DFT results

PBEsol run on NH₂/H-terminated Si(100)-(2×1) (one of each per dimer, all NH₂ on the same side of the dimer row), band of the antisymmetric N-H stretch of NH2 bonded to Si (the higher in wavenumber of 2 such; one mode per cell) at the reacting site after the step N-H* + MoO2Cl2 → N-MoO2Cl* + HCl, cell covering 1.2 square nanometres (remark: not checked against measurements; the product may have lower forms) finished: IR intensity per cell from the dynamic dipole normal to the surface = 1.1 km/mol
r²SCAN+rVV10 run on alpha-cristobalite SiO₂ (101) surface carrying 4.9 × 10¹⁴ single silanols/cm², band of the skeletal bend at C bonded to three C and Hf (mixed with the C-C stretch of CH3 bonded to C; 4 modes per cell) at the reacting site after the step O-H* + Hf(MeCp)2Me(OMe) → O-Hf(MeCp)2(OMe)* + CH4, cell covering 1.6 square nanometres (remark: not checked against measurements; the product may have lower forms) finished: IR intensity per cell from the dynamic dipole normal to the surface = 1.3 km/mol
PBEsol run on β-Si₃N₄(0001) with 6.0 NH₂/nm² and 6.0 NH/nm², band of the free N-H stretch of weakly hydrogen-bonded NH2 bonded to Hf and Si (one mode per cell) at the reacting site before the step N-HfCl3* + NH3 → N-HfCl2(NH2)* + HCl (earlier: HfCl4 binds at N-H and loses Cl as HCl), cell covering 1.5 square nanometres (remark: not checked against measurements) finished: IR intensity per cell from the dynamic dipole normal to the surface = 0.0 km/mol